Calculated properties

Compound; Symmetry; System; Method; Remark; Surface energy [J/m^2]
RbYO2; R-3m; (0001) surface; r2SCAN+rVV10; -; 0.77
Ga1 Rh12 Sb11 Se12 (101̄2) surface; #143; -; r2SCAN+rVV10; -; 1.39
Cu1 I2 In1 (001) surface; #122; -; r2SCAN+rVV10; perhaps lowered by a distortion; 0.20
Bi3 S6 Sb1 (001) surface; #11; -; r2SCAN+rVV10; -; 0.32
Ta8Zn3; C2/m; (001) surface; r2SCAN; -; 1.33
Mo5 N9 Ta1 (010) surface; #8; -; r2SCAN; -; 2.21
I6 K8 Pd1 (100) surface; #225; -; r2SCAN+rVV10; -; 0.16
BaPt2Au3; P6/mmm; (11-20) surface; r2SCAN; -; 1.05
VW2O6; P42/mnm; (211) surface; r2SCAN; -; 1.55
As7 C1 In7 S32 Sn1 (11̄1) surface; #1; -; r2SCAN+rVV10; may be polar; 0.48
CsAgZrTe2S; Cmcm; (110) surface; r2SCAN+rVV10; -; 0.48
N1 Na1 O3 (100) surface; #212; -; r2SCAN+rVV10; -; 0.19
Ge1 O12 Sr4 Ti3 (111) surface; #128; -; r2SCAN; -; 1.33
Co3 Nb1 Si3 Ta2 (140) surface; #38; -; r2SCAN; -; 2.52
In1 K1 Te2 (110) surface; #140; -; r2SCAN+rVV10; may be polar; 0.76
C36 W35 (100) surface; #8; -; r2SCAN; -; 3.39
Mg3Pt3Au2B; P-62m; (10-11) surface; r2SCAN; -; 1.28
ordered TaRu₂Sn₀.₅Ge₀.₅ (103) surface; #141; -; r2SCAN; -; 1.72
Ga4 Ni1 Tb1 (100) surface; #63; spin polarization neglected; r2SCAN; -; 1.21
Ni2GeAs; P-6m2; (20-21) surface, no spin; LDA; -; 1.44
Ni4 Pd4 W3 (312̄) surface; #12; spin polarization neglected; r2SCAN; -; 2.33
Al4 La2 O9 (021) surface; #55; -; r2SCAN; -; 1.16
Al1 Li7 Nb2 O10 (2̄12) surface; #1; -; r2SCAN; -; 0.88
As1 In3 Te3 (010) surface; #8; -; r2SCAN+rVV10; -; 0.49
Ag16 O48 Pd1 Ta14 W1 (101̄1) surface; #148; -; r2SCAN; may be polar; 1.29
Al9 Ir3 Lu2 (310) surface; #63; -; r2SCAN; -; 1.72
K2GdBr5; Pnma; (010) surface; r2SCAN; -; 0.21
Fe3 Ni1 Zr2 (012) surface; #1; -; r2SCAN; -; 2.29
Zr6CuAu2; P-62m; (20-21) surface; r2SCAN; -; 1.63
Nb2 O12 Sr7 (100) surface; #13; -; r2SCAN; may be polar; 1.49
Br4 Ge1 Rb2 (101) surface; #11; -; r2SCAN; -; 0.09
Mg5 O15 Sb4 (1̄25) surface; #1; -; r2SCAN; may be polar; 1.59